First-principles data

formula & symmetry & case & method & remark & apparent carrier density from the size of the mean Hall coefficient at 295 K [×10²² cm⁻³] & Hall mobility at 295 K per nm of mean free path [cm²/(V s)] \\
\hline
Ru3Al2B2 & Cmmm & r2SCAN structure, axes c < a < b & PBEsol + Boltzmann transport with a constant mean free path & the same calculation in r2SCAN missed its lab check & 8.88 & 0.489 \\